| Formula | Space group | Theory | Result |
|---|---|---|---|
| BaAgSn | P4/nmm | r²SCAN | ρλ along the c-axis 384.3 10⁻¹⁶ Ω m² |
| YCu2GeP | I4mm | r²SCAN | ρλ along the c-axis 8.126 10⁻¹⁶ Ω m² |
| Sc3Ir2Cu | P4/mmm | PBEsol | ρλ along the c-axis 11.56 10⁻¹⁶ Ω m²; ν (Hill average) 0.297; polycrystalline longitudinal elastic wave velocity v_l 4.869 km s⁻¹; transverse wave speed c_T in a polycrystalline solid 2.616 km s⁻¹; Θ_D (elastic) 342.4 K |
| HfTaSi | P4/nmm | r²SCAN | ρλ along the c-axis 29.16 10⁻¹⁶ Ω m² |